Crystal  Space group  Functional  Result
InAlN2  Pmc21  r2SCAN, for one domain at 0 K  magnitude of the longitudinal piezoelectric coefficient d_33 along c 5.2 pC/N
Na2BiCuCl6  R3  r2SCAN, for one domain at 0 K  magnitude of the longitudinal piezoelectric coefficient d_33 along c 16.5 pC/N
LiGeBr3  P63  r2SCAN+rVV10, for one domain at 0 K  magnitude of the longitudinal piezoelectric coefficient d_33 along c 35.1 pC/N
CaInAlS4  I-4  r2SCAN, for one domain at 0 K  magnitude of the longitudinal piezoelectric coefficient d_33 along c 0.0 pC/N
CsTa(BO3)2  R-3m  a symmetry test for piezoelectricity  magnitude of the longitudinal piezoelectric coefficient d_33 along c 0.0 pC/N; highest piezoelectric coupling k² for thickness-longitudinal vibration 0.0 %; highest longitudinal piezoelectric charge constant 0.0 pC/N; maximum longitudinal piezoelectric constant e_33 0.00 C/m2; maximum e31,f 0.00 C/m2; g_33,max 0 mV m/N
ZnCl2  I-42d  r2SCAN+rVV10, for one domain at 0 K  magnitude of the longitudinal piezoelectric coefficient d_33 along c 0.0 pC/N